Calculated properties

Calculations on Nb2TiAs (No. 82) with SevenNet-l3i5 (machine-learned potential) yield a second-order elastic constant C44 of 40.97 GPa, a ν_H of 0.368, a polycrystalline longitudinal elastic wave velocity v_l of 5.237 km s⁻¹, a transverse elastic wave velocity in the polycrystal of 2.393 km s⁻¹ and a Debye temperature Θ_D from the average sound velocity of 310.3 K.
Calculations on BiZnSrSb (No. 139) with PET-OMat-S (machine-learned potential) yield a second-order elastic constant C44 of 19.43 GPa, a ν_H of 0.282, a polycrystalline longitudinal elastic wave velocity v_l of 3.037 km s⁻¹, a transverse elastic wave velocity in the polycrystal of 1.672 km s⁻¹ and a Debye temperature Θ_D from the average sound velocity of 180.2 K.
Calculations on HgCd4SeTe4 (No. 82) with PET-OMat-S+D3(BJ) (machine-learned potential) yield a second-order elastic constant C44 of 18.69 GPa, a ν_H of 0.362, a polycrystalline longitudinal elastic wave velocity v_l of 3.068 km s⁻¹, a transverse elastic wave velocity in the polycrystal of 1.426 km s⁻¹ and a Debye temperature Θ_D from the average sound velocity of 148.3 K.
With SevenNet-0 (machine-learned potential), we obtain for Ni4Co (No. 166) a second-order elastic constant C44 of 61.23 GPa, a ν_H of 0.342, a polycrystalline longitudinal elastic wave velocity v_l of 5.737 km s⁻¹, a transverse elastic wave velocity in the polycrystal of 2.814 km s⁻¹ and a Debye temperature Θ_D from the average sound velocity of 424.9 K.
Calculations on RuNb8 (No. 139) with PET-OMat-S (machine-learned potential) yield a second-order elastic constant C44 of 24.83 GPa, a highest Gamma-point phonon wavenumber of the calculated cell of 216.7 1/cm, a ν_H of 0.405, a polycrystalline longitudinal elastic wave velocity v_l of 5.202 km s⁻¹, a transverse elastic wave velocity in the polycrystal of 2.077 km s⁻¹ and a Debye temperature Θ_D from the average sound velocity of 268.5 K.
Calculations on Ru7Rh2Ni (P3m1) with PET-OMat-S (machine-learned potential) yield a second-order elastic constant C44 of 113.6 GPa and a ν_H of 0.277.
With GGA-PBEsol, we obtain for NbTa2TiC4 (No. 123) a second-order elastic constant C44 of 184.6 GPa, a ν_H of 0.217, a polycrystalline longitudinal elastic wave velocity v_l of 7.618 km s⁻¹, a transverse elastic wave velocity in the polycrystal of 4.577 km s⁻¹ and a Debye temperature Θ_D from the average sound velocity of 683.4 K.
Calculations on InCdAsS (No. 160) with PET-MAD-S 1.6+D3(BJ) (machine-learned potential) yield a second-order elastic constant C44 of 17.07 GPa, a ν_H of 0.349, a polycrystalline longitudinal elastic wave velocity v_l of 4.042 km s⁻¹, a transverse elastic wave velocity in the polycrystal of 1.945 km s⁻¹ and a Debye temperature Θ_D from the average sound velocity of 218.1 K.
With MACE-MPA-0 (machine-learned potential), we obtain for Ir3TaSi2 (No. 123) a second-order elastic constant C44 of 67.41 GPa, a ν_H of 0.373, a polycrystalline longitudinal elastic wave velocity v_l of 5.189 km s⁻¹, a transverse elastic wave velocity in the polycrystal of 2.335 km s⁻¹ and a Debye temperature Θ_D from the average sound velocity of 325.3 K.
Calculations on ZnPd2Ti (No. 139) with HSE yield a second-order elastic constant C44 of 87.04 GPa and a ν_H of 0.331.
Calculations on Pd2Fe3 (No. 123) with PET-OMat-S (machine-learned potential) yield a second-order elastic constant C44 of 85.64 GPa and a ν_H of 0.324.
With GGA-PBEsol, we obtain for Ga2MgSe4 (No. 111) a second-order elastic constant C44 of 21.99 GPa, a ν_H of 0.292, a polycrystalline longitudinal elastic wave velocity v_l of 3.816 km s⁻¹, a transverse elastic wave velocity in the polycrystal of 2.069 km s⁻¹ and a Debye temperature Θ_D from the average sound velocity of 235.6 K.
With SevenNet-0 (machine-learned potential), we obtain for PtNi2Cu3 (P-6m2) a second-order elastic constant C44 of 38.50 GPa, a ν_H of 0.382, a polycrystalline longitudinal elastic wave velocity v_l of 4.519 km s⁻¹, a transverse elastic wave velocity in the polycrystal of 1.975 km s⁻¹ and a Debye temperature Θ_D from the average sound velocity of 287.8 K.
Calculations on AlMo2Ti2C3 (No. 156) with SevenNet-0 (machine-learned potential) yield a second-order elastic constant C44 of 66.74 GPa and a ν_H of 0.332.
With PET-OMat-S (machine-learned potential), we obtain for La8Ge3Se5 (No. 166) a second-order elastic constant C44 of 47.01 GPa, a ν_H of 0.269, a polycrystalline longitudinal elastic wave velocity v_l of 4.150 km s⁻¹, a transverse elastic wave velocity in the polycrystal of 2.334 km s⁻¹ and a Debye temperature Θ_D from the average sound velocity of 249.8 K.
Calculations on VCaB4 (No. 191) with PET-MAD-S 1.6 (machine-learned potential) yield a second-order elastic constant C44 of 164.5 GPa, a ν_H of 0.107, a polycrystalline longitudinal elastic wave velocity v_l of 10.40 km s⁻¹, a transverse elastic wave velocity in the polycrystal of 6.898 km s⁻¹ and a Debye temperature Θ_D from the average sound velocity of 1055 K.
With PET-OMat-S (machine-learned potential), we obtain for IrZr6Sb2 (No. 189) a second-order elastic constant C44 of 61.52 GPa and a ν_H of 0.302.
With PET-OMat-S+D3(BJ) (machine-learned potential), we obtain for Cd4AsSe2I (No. 121) a second-order elastic constant C44 of 15.00 GPa, a ν_H of 0.373, a polycrystalline longitudinal elastic wave velocity v_l of 3.173 km s⁻¹, a transverse elastic wave velocity in the polycrystal of 1.429 km s⁻¹ and a Debye temperature Θ_D from the average sound velocity of 152.8 K.
Calculations on B4P2AsSb (No. 160) with PET-OMat-S (machine-learned potential) yield a second-order elastic constant C44 of 102.1 GPa, a ν_H of 0.165, a H_V (empirical estimate) of 16.88 GPa, a polycrystalline longitudinal elastic wave velocity v_l of 7.873 km s⁻¹, a transverse elastic wave velocity in the polycrystal of 4.986 km s⁻¹ and a Debye temperature Θ_D from the average sound velocity of 678.6 K.
Calculations on CdZr2Mg2 (No. 139) with MACE-MPA-0 (machine-learned potential) yield a second-order elastic constant C44 of 60.37 GPa, a ν_H of 0.301, a polycrystalline longitudinal elastic wave velocity v_l of 4.366 km s⁻¹, a transverse elastic wave velocity in the polycrystal of 2.329 km s⁻¹ and a Debye temperature Θ_D from the average sound velocity of 277.0 K.
With MACE-MPA-0 (machine-learned potential), we obtain for MoTaN (No. 160) a second-order elastic constant C44 of 28.45 GPa, a ν_H of 0.405, a polycrystalline longitudinal elastic wave velocity v_l of 5.017 km s⁻¹, a transverse elastic wave velocity in the polycrystal of 2.008 km s⁻¹ and a Debye temperature Θ_D from the average sound velocity of 290.0 K.
With PET-OMat-S (machine-learned potential), we obtain for Fe4CoPd2Ni (P4mm) a second-order elastic constant C44 of 98.90 GPa, a ν_H of 0.298, a polycrystalline longitudinal elastic wave velocity v_l of 5.050 km s⁻¹, a transverse elastic wave velocity in the polycrystal of 2.711 km s⁻¹ and a Debye temperature Θ_D from the average sound velocity of 387.2 K.
Calculations on Ba3SiGe2O9 (No. 166) with rigid-ion Morse (force field) yield a second-order elastic constant C44 of 54.82 GPa, a highest Gamma-point phonon wavenumber of the calculated cell of 896.2 1/cm, an energy relative to the composition-weighted average of BaSiO3 and BaGeO3 in their R-3m forms of -22.11 meV atom⁻¹, a ν_H of 0.274, a polycrystalline longitudinal elastic wave velocity v_l of 6.067 km s⁻¹ and a transverse elastic wave velocity in the polycrystal of 3.384 km s⁻¹.
Calculations on GaPtZr4 (No. 124) with PET-OMat-S (machine-learned potential) yield a second-order elastic constant C44 of 48.80 GPa, a ν_H of 0.352, a polycrystalline longitudinal elastic wave velocity v_l of 4.331 km s⁻¹, a transverse elastic wave velocity in the polycrystal of 2.069 km s⁻¹ and a Debye temperature Θ_D from the average sound velocity of 253.2 K.